DFT results

1. Be2Si2BiAs3 (C2): HSE mean distance from the Bi site to its 4 nearest neighbours 2.536 Å